Computed values

## trigonal InGeO₃ (P-31m)
r2SCAN results
formation energy from the elements: -1.66 eV per atom

## Mg2VO4 (P4122), element: O
r2SCAN results
formation energy of a surface O vacancy: 4.12 eV

## monoclinic Cs₆Tl₂YTe₄F₂₃ (P2/m), (110) slab
r2SCAN+rVV10 results
remark: from the mean of two faces 0.3 eV apart; a learned potential puts a cut that couldn't be used 0.14 J/m² lower; the crystal distorts in a learned potential
ionization energy (IE) calculated with a semilocal XC functional: 4.48 eV
depth of the conduction band minimum below the vacuum level in semilocal DFT: 2.15 eV

## ScAlSe3 (Pnma), (100) surface
r2SCAN+rVV10 results
ionisation energy: 6.38 eV